Calculated properties

formula & space group & method & remark & ΔEf [eV atom⁻¹] \\
\hline
BaCu2 & P6/mmm & LDA & - & 0.10 \\
rhombohedral GaAl3PSb3 & R3m, No. 160 & PBEsol+D3(BJ) & - & -0.05 \\
WIr & P4/mmm & r²SCAN & - & -0.29 \\
trigonal BaCaAu2Bi2 & P-3m1, No. 164 & PET-MAD-S 1.6 (machine-learned potential) & - & -0.85 \\
rhombohedral B4Al3Sb4As3 & R3m, No. 160 & r²SCAN & - & 0.08 \\
VRhGe & F-43m & RPA@r2SCAN & - & -0.43 \\
quaternary Heusler CrFeCoGa & F-43m, No. 216 & PBEsol & doubtful & -0.07 \\
trigonal BaScAu2Ga2 & P-3m1, No. 164 & PET-OMAD-S (machine-learned potential) & - & -0.73 \\